DFT results

compound	space group	case	functional	remark	formation energy [eV]
In5GaAs3Sb3	P3m1, trigonal	neutral missing In atom (V_In) (site 1 of 5), 36-atom supercell, elemental reference states	SevenNet-l3i5 (machine-learned potential)	-	0.76
TiMnCoSn	F-43m, cubic	neutral Mn-on-Co antisite defect (Mn_Co), 32-atom supercell, elemental reference states	r²SCAN+rVV10	doubtful: the cells may be in different spin or electronic states, so their differences needn't come from the stated change	0.62
BaLa2Zn3	P4/mmm, tetragonal	neutral missing Zn atom (V_Zn) (13-fold site), 24-atom supercell, elemental reference states	WC	doubtful: it includes the strain energy of another functional's geometry	0.96
Sn4Sb3Te	Cmmm	neutral Sb vacancy (site 1 of 2), 32-atom cell, from the pure elements	DFT (LDA)	-	1.08
Al5N4P	I-4m2, tetragonal	neutral missing P atom (V_P), 50-atom supercell, elemental reference states	r²SCAN+rVV10	-	-0.44
ZrPd9Sb2	P4/mmm, tetragonal	neutral Zr-on-Sb antisite defect (Zr_Sb), 24-atom supercell, elemental reference states	DFT-HSE06	doubtful: it includes the strain energy of another functional's geometry	-1.72
La2AgCu3Al4	P-4m2	neutral Cu-on-Al antisite (site 3 of 3), 30-atom cell, from the pure elements	MS-B86bl	doubtful: it includes the strain energy of another functional's geometry	1.00
LiTi3O6	R3, rhombohedral	neutral missing Ti atom (V_Ti) (site 1 of 3), 40-atom supercell, elemental reference states	DFT-PBEsol	-	3.55
CePdSb2	P4/nmm	neutral Pd-on-Sb antisite (8-fold site), 32-atom cell, from the pure elements	DFT-PBEsol	-	0.41
Sc3CoAl5	Amm2, orthorhombic	neutral Sc-on-Al antisite defect (Sc_Al) (6-fold site), 36-atom supercell, elemental reference states	DFT-r2SCAN	-	0.95
Cs2TcCl4I2	I4/mmm	neutral Cs vacancy, 36-atom cell, from the pure elements	DFT-PBEsol	-	3.69
BiSb2GaTe6	P1, triclinic	neutral missing Sb atom (V_Sb) (site 1 of 2), 30-atom supercell, elemental reference states	r²SCAN+rVV10	doubtful: it includes the strain energy of another functional's geometry	1.23
Hf6CN5	P2/m, monoclinic	neutral missing N atom (V_N) (site 1 of 3), 24-atom supercell, elemental reference states	MACE-MPA-0 (machine-learned potential)	-	3.53
Cu2ZnSnSe2Te2	Fmm2, orthorhombic	neutral Zn-on-Cu antisite defect (Zn_Cu), 32-atom supercell, elemental reference states	DFT-HSE06	doubtful: it includes the strain energy of another functional's geometry	0.03
Ba2NiP	R3m, rhombohedral	neutral Ni-on-P antisite defect (Ni_P), 28-atom supercell, elemental reference states	BEEF-vdW	doubtful: it includes the strain energy of another functional's geometry	2.38
SrYGa	P4/nmm, tetragonal	neutral Y-on-Ga antisite defect (Y_Ga), 24-atom supercell, elemental reference states	DFT-HSE06	doubtful: it includes the strain energy of another functional's geometry	4.14
ScPd5In2	I4/mmm, tetragonal	neutral missing Sc atom (V_Sc), 32-atom supercell, elemental reference states	DFT-r2SCAN	-	4.61
SrBi2SnO6	R3	neutral O interstitial, 30-atom cell, from the pure elements	rSCAN	doubtful: it includes the strain energy of another functional's geometry	0.70
Hf2NbS3Te3	P3m1, trigonal	neutral missing Te atom (V_Te) (site 3 of 3), 36-atom supercell, elemental reference states	MACE-MPA-0 (machine-learned potential)	doubtful: it includes the strain energy of another functional's geometry	1.84
WRu5Si4	P4/mmm	neutral Ru-on-W antisite, 40-atom cell, from the pure elements	DFT-PBEsol	-	0.06
HfZrCr4	F-43m, cubic	neutral Zr-on-Hf antisite defect (Zr_Hf), 24-atom supercell, elemental reference states	DFT-r2SCAN	-	0.23
VPdNi6	P4/mmm, tetragonal	neutral Ni-on-Pd antisite defect (Ni_Pd), 32-atom supercell, elemental reference states	DFT-PBEsol	-	-0.02
MgAg5Zn2	I4/mcm, tetragonal	neutral missing Zn atom (V_Zn), 32-atom supercell, elemental reference states	DFT-PBEsol	doubtful	0.60
KNaTeBr6	P312, trigonal	neutral Br interstitial (Br_i), 27-atom supercell, elemental reference states	DFT-PBEsol	-	0.53